{"compound": "ordered GeTe0.8Se0.2(11-1)", "space_group": "C2/m", "system": "half a plane of Ge termination above Te, from the bulk band edges", "method": "HSE06 hybrid DFT", "E_vac − E_VBM [eV]": 4.37}
{"compound": "YSc3O6", "space_group": "P21/m", "system": "(10-1) surface, ending in 2 O over Y, from the bulk band edges", "method": "HSE06 hybrid DFT", "E_vac − E_VBM [eV]": 5.91}
{"compound": "Ba2ZnO3(010)", "space_group": "C2/c", "system": "2 Ba termination above 2 O, from the bulk band edges", "method": "HSE06 hybrid DFT", "E_vac − E_VBM [eV]": 3.48}
{"compound": "kyanite (Al2SiO5)", "space_group": "P-1", "system": "(010) surface, ending in Al2O4 over AlSi2O4, from the bulk band edges", "method": "r2SCAN meta-GGA", "E_vac − E_VBM [eV]": 7.47}
{"compound": "ZnAl2Se4(110)", "space_group": "I-4", "system": "half a plane of AlSe2 termination above ZnAlSe2, from the bulk band edges", "method": "HSE06 hybrid DFT", "E_vac − E_VBM [eV]": 7.27}
{"compound": "C8H10K4O13", "space_group": "C2", "system": "(20-1) surface, ending in H over O, from the bulk band edges", "method": "HSE06 hybrid DFT", "E_vac − E_VBM [eV]": 5.81}
{"compound": "BaV2(P2O7)2(01-1)", "space_group": "P-1", "system": "O (out of VO) termination above V (out of VO) and O, from the bulk band edges", "method": "r²SCAN+U", "E_vac − E_VBM [eV]": 5.74}
{"compound": "BaCuScS3", "space_group": "Cmcm", "system": "(130) surface, ending in Cu over Ba, from the bulk band edges", "method": "r2SCAN meta-GGA", "E_vac − E_VBM [eV]": 3.90}
{"compound": "LaY7O12", "space_group": "I212121", "system": "(101) surface, ending in O over YO, Y2O2, YO, O and Y, from the bulk band edges", "method": "HSE06 hybrid DFT", "E_vac − E_VBM [eV]": 5.80}
{"compound": "InPS4", "space_group": "I-4", "system": "(100) surface, ending in S over S and InP, from the bulk band edges", "method": "r2SCAN meta-GGA", "E_vac − E_VBM [eV]": 6.69}
{"compound": "Ca4BiNTe(010)", "space_group": "Cmcm", "system": "2 Ca termination above BiTe, from the bulk band edges", "method": "HSE06 hybrid DFT", "E_vac − E_VBM [eV]": 3.87}
{"compound": "Yb4Mg3H14", "space_group": "P-62m", "system": "(20-21) surface, ending in 3 H (out of 5 H) over H, from the bulk band edges", "method": "r2SCAN meta-GGA", "E_vac − E_VBM [eV]": 2.73}
{"compound": "Sr3V2O8(01-15)", "space_group": "R-3m", "system": "O termination above 2 O, from the bulk band edges", "method": "HSE06 hybrid DFT", "E_vac − E_VBM [eV]": 7.80}
{"compound": "mazorite (Ba3(PO4)2)", "system": "(01-12) surface plane, BaO termination above O, from the bulk band edges", "method": "HSE06 hybrid DFT", "E_vac − E_VBM [eV]": 6.31}
{"compound": "ScAl3C3(10-12)", "space_group": "P63/mmc", "system": "half a plane of C termination above Al, from the bulk band edges", "method": "HSE06 hybrid DFT", "E_vac − E_VBM [eV]": 4.54}
{"compound": "SrB4O7", "space_group": "Pmn21", "system": "(010) surface, ending in 2 O over 2 B and SrO, from the bulk band edges", "method": "HSE06 hybrid DFT", "E_vac − E_VBM [eV]": 7.86}